First-principles data

amorphous indium gallium zinc oxide with an atomic ratio of In:Ga:Zn = 4:1:1, O atom (bonded to 3 In and 1 Zn at 2.11 to 2.18 Å), defect-free, quenched sample 7 by DFT (r2SCAN) (remark: such values missed their lab check; a learned potential made the glass) -> quadrupole coupling C_Q of ¹⁷O -1.59 MHz, field-gradient asymmetry η 0.33
wurtzite AlN (P63mc), Si–Si defect pair (Si_Al–Si_Al), charge 0, atom: N with 1 Si at 1.71 Å and 2 Al at 1.86 Å, 1.7 Å from the defect by PBEsol ΔSCF on r2SCAN geometries (remark: such values missed their lab check) -> core-level N 1s binding-energy shift (relative to the perfect crystal) -0.44 eV
(2×1)-reconstructed Si(100) surface with each dimer capped by one OH and one H and all OH on the same side of the row, band of the N-C stretch of CH2 bonded to C and N (mixed with the C-C stretch of CH3 bonded to C; the lower in wavenumber of 2 such; one mode per cell) at the reacting site after the step O-H* + Hf(NEtMe)4 → O-Hf(NEtMe)3* + HNEtMe, 1.2 nm² cell by rev-vdW-DF2 (remark: the product may have lower forms) -> mean length of the stretching bonds 1.475 Å
(0001)-oriented wurtzite Al0.67Sc0.33N between shorted (110)-oriented molybdenum electrodes, 8 cation planes thick, ordered alloy with zigzag chains of the rarer cation, bcc Mo strained to fit the film, single domain, with In in place of all the outermost cations at its top interface, polarized away from the top interface, planes counted from the interface that the polarization points away from by r2SCAN+rVV10 (remark: not checked against measurements; an interface reacted) -> out-of-plane polar cation-anion offset in cation plane 7 0.49 Å, out-of-plane polar cation-anion offset in cation plane 8 0.53 Å
ring opening of SiF2O(SiH2O)2 (a cluster model for strained SiO2) by H3PO4 in water at the Si–O bond of SiF2-O, 3 further explicit waters, etchant at 1 mol/L, associative path by PBE0-D3(BJ)/SMD//B3LYP-D4 (remark: this method missed its lab check) -> Gibbs energy of the first intermediate relative to the separated reactants (adduct, 25 °C) 28.7 kJ/mol
a free-standing (-111) film of 6 cation layers cut from monoclinic (P21/c) ZrO2, with 2 H2O taken up on each face, doped with 2 Al for Zr and 1 O vacancy per 44 Å² cell, dopants in the middle layers by r2SCAN+rVV10 (remark: not checked against measurements) -> solution energy (taking up corundum and giving off monoclinic ZrO2) 1.537 eV per Al
the aqueous cleavage of the Zn-Se bond of Zn(OH)(H2O)2-SeH (a cluster model of ZnSe) by HF, 3 further explicit waters, etchant at 1 mol/L, a path on which the metal first binds the new group by PBE0-D3(BJ)/SMD//B3LYP-D4 (remark: this method missed its lab check; the change with temperature is unreliable; the metal has fewer neighbors than in many solids, so may react far more easily than its film; the metal may hold too few waters; ωB97M-V's barriers on metals are below measured ones) -> log10 of the Eyring rate per bond in s⁻¹ (80 °C, 1 mol/L of etchant) 4.0
RuH2(PF3)4* → RuH2(PF3)3* + PF3* step on Al-terminated RuAl(100) already holding 4.3 C2H5* per nm², 1.61 nm² cell by rev-vdW-DF2 (remark: this method missed its lab check on clean surfaces' barriers; the barrier may be too high, as the path starts above the reactants' lowest state; the clean surface's value is doubtful) -> energy of the transition state less that on the clean surface, both relative to the gas 1.74 eV
beta-Ga2O3, Ge–Ti defect pair (Ge_Ga–Ti_Ga), charge +1, spin 1/2, on the Ga site with 4 O at a mean 1.84 Å and the Ga site with 6 O at a mean 2.00 Å, about C1 symmetry, nucleus: Ga with 4 O at 1.83 to 1.87 Å, 3.43 Å from the atom with the most spin by hybrid DFT (HSE06) (remark: rough, as it's sensitive to the k-mesh; the isotropic part lacks core polarization) -> isotropic ⁶⁹Ga hyperfine coupling a 11.8 MHz, axial ⁶⁹Ga hyperfine coupling b (A∥ = a + 2b) 0.66 MHz
C-type Y2O3, Cu substitutional on Y, on the Y site with 6 O neighbours at a mean 2.28 Å, net spin 2 μB at charge 0 and 1 μB at charge -1, in a metastable form at charge -1 by DFT (r2SCAN) (remark: such barriers missed their lab check, and real ones can be far lower) -> Marcus capture barrier (electron capture at charge 0) 1.06 eV
vacancy-compensated Mg-doped HfO2 in the antipolar Pbca structure, 6.25% Mg on cation sites, 3.12% V_O on O sites, clamped to the polar phase's (111) plane at 0% biaxial strain, in its own lowest orientation, one quasi-random Hf30Mg2O62 cell by DFT (r2SCAN) (remark: not checked against measurements) -> shortest edge of the pseudocubic cell 5.025 Å, middle edge of the pseudocubic cell 5.086 Å, longest edge of the pseudocubic cell 5.212 Å
4H-SiC (P63mc), Ir substitutional on Si, 4H polytype, charge 0, spin 1/2, on the hexagonal site of Si, about Cs symmetry, nucleus: Ir with 4 C at 1.99 to 2.05 Å, part of the defect and with the most spin by DD-PBE0 on HSE06 geometries -> net spin on the atom (in its Voronoi cell) 0.372 electrons
rutile SnO2 (P42/mnm), Si substitutional on Sn, net spin 1 μB at charge +1 and 0 μB at charge 0 by DD-r2SCAN + one-dimensional multiphonon theory with HSE06 coupling (remark: the carrier changes its orbital on the way; from an extrapolated curve; near or past the s-wave limit, so it only shows fast capture; such values missed their lab check badly, and real capture can be far faster) -> direct multiphonon capture cross-section at 300 K (hole capture at charge 0) 1.2e-13 cm²
product complex of the gas-phase abstraction TaH3Cp2 + F → TaH2Cp2 + HF, doublet by ωB97X-D3(BJ) -> entropy at 298 K and 1 bar relative to the separated reactants -99.4 J/(mol K), total Hirshfeld charge on the first reactant's atoms 0.26 e, net spin population on the first reactant's atoms 0.99
aqueous [VO(C2H4NO2)(H2O)3]⁺, distorted octahedral, doublet, ligand bound by 1 amine N and 1 carboxyl O; ligand, in any protonation state: glycinate by ωB97M-V/SMD//B3LYP-D4 with no outer waters -> intrinsic atomic orbital charge on V 1.41 e, intrinsic atomic orbital charge on the glycinate ligand -0.38 e, intrinsic atomic orbital charge on the oxo ligand -0.51 e, mean intrinsic atomic orbital charge per water ligand 0.16 e, intrinsic atomic orbital charge on the most positive H 0.450 e, spin population on V 1.14
α-GaN, Ca–F defect pair (Ca_Ga–F_i), charge -1, spin 1/2, about C1 symmetry, nucleus: Ga with 4 N at 1.89 to 1.94 Å, 1.89 Å from the atom with the most spin by r2SCAN on HSE06 geometries (remark: the isotropic part lacks core polarization; in a test radical the isotropic part was over 25% off the all-electron value) -> isotropic ⁶⁹Ga hyperfine coupling a -121 MHz, axial ⁶⁹Ga hyperfine coupling b (A∥ = a + 2b) 4.99 MHz